Calculated properties

When the reaction [C6H5N]H* + MoO2Cl2 → [C6H5N]MoO2Cl* + HCl at a full inhibitor layer of aniline (bound by aniline → C6H6N* + H*; 1.7 per nm²), less one molecule per cell, on HfO₂ (amorphous, bare surface) (cell footprint 1.19 nm², gas pressure set to 10 Pa) is calculated with transition-state theory on rev-vdW-DF2//r²SCAN+rVV10 (remark: not checked against measurements; one patch of a glass that a learned potential made; the reference layer relaxed to a lower form; with estimated vibrations), the log10(r_net / s⁻¹) per site at 250 °C, competing reactions neglected is 4.2, the log10(r_net / s⁻¹) per site at 400 °C, competing reactions neglected is 4.2 and the log10(r_net / s⁻¹) per site at 550 °C, competing reactions neglected is 4.1.

When the reaction Ru(tmm)(CO)3 → Ru(tmm)(CO)2* + CO* (Ru(tmm)(CO)3 = tricarbonyl(trimethylenemethane)ruthenium) at a full inhibitor layer of HCOOH (bound by HCOOH → CHO2* + ½ H2; 6.7 per nm²), less one molecule per cell, on clean copper (111) surface (cell footprint 1.48 nm², gas pressure set to 10 Pa) is calculated with transition-state theory on r²SCAN+rVV10 (remark: not checked against measurements; from a constrained structure, not a true saddle; the inhibitors move aside, over an unknown barrier; the product can fall back, so it assumes a further step that takes 1 s; the top may be a constrained point on the way into the layer; with estimated vibrations), the log10(r_net / s⁻¹) per site at 150 °C, competing reactions neglected is -13.7, the log10(r_net / s⁻¹) per site at 250 °C, competing reactions neglected is -13.6 and the log10(r_net / s⁻¹) per site at 350 °C, competing reactions neglected is -13.5.

We ran transition-state theory on r²SCAN+rVV10 on the reaction Ru(tmm)(CO)3 → C7H5O3Ru* + H* (by C-H scission; Ru(tmm)(CO)3 = tricarbonyl(trimethylenemethane)ruthenium) at a full inhibitor layer of benzenethiol (bound by PhSH → C6H5S* + ½ H2; 1.9 per nm²) on clean ruthenium (0001) surface (cell footprint 1.57 nm², gas pressure set to 10 Pa) (remark: not checked against measurements; assumes that the H is carried off; the inhibitors move aside, over an unknown barrier; the top may be a constrained point on the way into the layer; with estimated vibrations) and found that its log10(r_net / s⁻¹) per site at 150 °C, competing reactions neglected is -7.1, its log10(r_net / s⁻¹) per site at 250 °C, competing reactions neglected is -6.0 and its log10(r_net / s⁻¹) per site at 350 °C, competing reactions neglected is -5.2.

When the reaction MoO2(acac)* + H2 → (MoO2(acac)·H2)* (with its H-H bond parted) on MoO₂(acac)2-exposed amorphous TiO₂ (4.1 OH·nm⁻²) carrying O-MoO₂(acac)* from reaction with O-H*, with Hacac released (cell footprint 1.46 nm², gas pressure set to 10 Pa) is calculated with transition-state theory on r²SCAN+rVV10 (remark: not checked against measurements; a structure isn't fully relaxed; one patch of a glass that a learned potential made; the precursor's own reaction is doubtful; with estimated vibrations), the log10(r_net / s⁻¹) per site at 150 °C, competing reactions neglected is -19.8, the log10(r_net / s⁻¹) per site at 250 °C, competing reactions neglected is -15.4, the log10(r_net / s⁻¹) per site at 350 °C, competing reactions neglected is -12.4 and the log10(r_net / s⁻¹) per site at 450 °C, competing reactions neglected is -10.3.

We ran transition-state theory on rev-vdW-DF2//r²SCAN+rVV10 on the reaction HfCp2Cl2 → Hf(C5H5)2Cl* + Cl* (HfCp2Cl2 = dichlorobis(cyclopentadienyl)hafnium) at a full inhibitor layer of butanethiol (bound by BuSH → C4H9S* + ½ H2; 6.1 per nm²) on bare W(110) (1.48 nm² cell, gas at 10 Pa) (remark: not checked against measurements; a structure isn't fully relaxed; a surface atom is drawn up, over an unknown barrier; from a constrained structure, not a true saddle; its electronic state is in doubt; the final products' energy is unknown; with estimated vibrations) and found that its log10(r_net / s⁻¹) per site at 150 °C, competing reactions neglected is -90.3, its log10(r_net / s⁻¹) per site at 250 °C, competing reactions neglected is -73.4 and its log10(r_net / s⁻¹) per site at 350 °C, competing reactions neglected is -61.9.

When the reaction O-[C3H9Si]* + Al(iBu)3 → O-Al(iBu)2* + [C3H9Si]iBu (Al(iBu)3 = triisobutylaluminium) at a full inhibitor layer of (dimethylamino)trimethylsilane (bound by SiMe3(NMe2) + H* → SiC3H9* + C2H7N; 2.8 per nm²), less one molecule per cell, on amorphous SiO₂ surface with an OH density of 4.1 nm⁻² (cell footprint 1.45 nm², gas pressure set to 10 Pa) is calculated with transition-state theory on ωB97M-V//r²SCAN+rVV10 (remark: not checked against measurements; includes a rearrangement of the surface; one patch of a glass that a learned potential made; the slab has a lower form; with estimated vibrations), the log10(r_net / s⁻¹) per site at 150 °C, competing reactions neglected is -19.7, the log10(r_net / s⁻¹) per site at 250 °C, competing reactions neglected is -16.6 and the log10(r_net / s⁻¹) per site at 350 °C, competing reactions neglected is -14.6.

We ran transition-state theory on r²SCAN+rVV10 on the reaction [C5H7O2]* + RuCpEt(CO)2 → [C5H7O2]Ru(C5H5)Et(CO)* + CO (RuCpEt(CO)2 = dicarbonyl(cyclopentadienyl)(ethyl)ruthenium) at a full inhibitor layer of acetylacetone (enol) (bound by Hacac → C5H7O2* + ½ H2; 3.4 per nm²), less one molecule per cell, on TiN(100) (clean surface) (cell footprint 1.78 nm², gas pressure set to 10 Pa) (remark: not checked against measurements; from a constrained structure, not a true saddle; its electronic state is in doubt; other bonds change too; the final products' energy is unknown; with estimated vibrations) and found that its log10(r_net / s⁻¹) per site at 150 °C, competing reactions neglected is -35.2, its log10(r_net / s⁻¹) per site at 250 °C, competing reactions neglected is -28.9 and its log10(r_net / s⁻¹) per site at 350 °C, competing reactions neglected is -24.5.

We ran transition-state theory on ωB97M-V//r²SCAN+rVV10 on the reaction [C8H17O3P]H* + Ru(EtCp)2 → [C8H17O3P]Ru(EtCp)* + EtCpH (Ru(EtCp)2 = bis(ethylcyclopentadienyl)ruthenium) at a full inhibitor layer of octylphosphonic acid (bound by OctPO3H2 + NH2* → PC8H18O3* + NH3; 4.3 per nm²), less one molecule per cell, on a-Si₃N₄ with an areal density of 4.3 per nm² for NH₂ and 4.3 per nm² for NH (cell footprint 1.16 nm², gas pressure set to 10 Pa) (remark: not checked against measurements; from a constrained structure, not a true saddle; its edge-sharing tetrahedra may be unusually reactive; one patch of a glass that a learned potential made; the product can fall back, so it assumes a further step that takes 1 s; the reference layer relaxed to a lower form; the separated products may be too high; the slab has a lower form; with estimated vibrations) and found that its log10(r_net / s⁻¹) per site at 150 °C, competing reactions neglected is -24.8, its log10(r_net / s⁻¹) per site at 250 °C, competing reactions neglected is -22.6 and its log10(r_net / s⁻¹) per site at 350 °C, competing reactions neglected is -18.7.

When the reaction O-H* + MoF6 → O-MoF5* + HF at a full inhibitor layer of bis(dimethylamino)dimethylsilane (bound by SiMe2(NMe2)2 + H* → SiC4H12N* + C2H7N; 1.8 per nm²) on amorphous Al₂O₃ surface with an OH density of 7.2 nm⁻² (cell footprint 1.11 nm², gas pressure set to 10 Pa) is calculated with transition-state theory on optB88-vdW//r²SCAN+rVV10 (remark: not checked against measurements; from a constrained structure, not a true saddle; one patch of a glass that a learned potential made; the slab has a lower form; the top may be a constrained point on the way into the layer; with estimated vibrations), the log10(r_net / s⁻¹) per site at 250 °C, competing reactions neglected is 0.2.

When the reaction Si-H* + Si3H8 → Si-SiH2(SiH3)* + SiH4 on Si(110), with one H on each top Si atom (1.25 nm² cell, gas at 10 Pa) is calculated with transition-state theory on optB88-vdW//r²SCAN+rVV10 (remark: r2SCAN+rVV10 missed its lab check on sticking probabilities; with estimated vibrations), the log10(r_net / s⁻¹) per site at 150 °C, competing reactions neglected is -24.9, the log10(r_net / s⁻¹) per site at 250 °C, competing reactions neglected is -20.2, the log10(r_net / s⁻¹) per site at 350 °C, competing reactions neglected is -17.0 and the log10(r_net / s⁻¹) per site at 450 °C, competing reactions neglected is -14.7.

When the reaction MoCl5 → MoCl4* + Cl* at a full inhibitor layer of butanethiol (bound by BuSH + OH* → C4H9S* + H2O; 5.7 per nm²) on wurtzite CoO(0001) with 5.7 bridging OH per nm² (a model of cobalt's native oxide) (1.40 nm² cell, gas at 10 Pa) is calculated with transition-state theory on HSE06-D3(BJ)//r²SCAN+rVV10 (remark: not checked against measurements; a higher saddle may lie on the way; a surface atom is drawn up, over an unknown barrier; from a constrained structure, not a true saddle; its electronic state is in doubt; other bonds change too; the inhibitors move aside, over an unknown barrier; the product can fall back, so it assumes a further step that takes 1 s; the top is only an upper limit; the top may be a constrained point on the way into the layer; with estimated vibrations), the log10(r_net / s⁻¹) per site at 250 °C, competing reactions neglected is -18.8 and the log10(r_net / s⁻¹) per site at 550 °C, competing reactions neglected is -12.1.

When the reaction MoCl5 → MoCl4* + Cl* at a full inhibitor layer of (dimethylamino)trimethylsilane (bound by SiMe3(NMe2) + H* → SiC3H9* + C2H7N; 2.7 per nm²) on native oxide of molybdenum, modeled as amorphous MoO₃ with 4.1 OH per nm² (cell footprint 1.46 nm², gas pressure set to 10 Pa) is calculated with transition-state theory on rev-vdW-DF2//r²SCAN+rVV10 (remark: not checked against measurements; a product has no bond to the surface, and might desorb; an electron may have moved between the precursor and the surface; from a constrained structure, not a true saddle; its electronic state is in doubt; may be too low, as electrons probably enter the slab's coarsely sampled conduction band; one patch of a glass that a learned potential made; the product can fall back, so it assumes a further step that takes 1 s; with estimated vibrations), the log10(r_net / s⁻¹) per site at 250 °C, competing reactions neglected is -6.8, the log10(r_net / s⁻¹) per site at 400 °C, competing reactions neglected is -8.3 and the log10(r_net / s⁻¹) per site at 550 °C, competing reactions neglected is -9.2.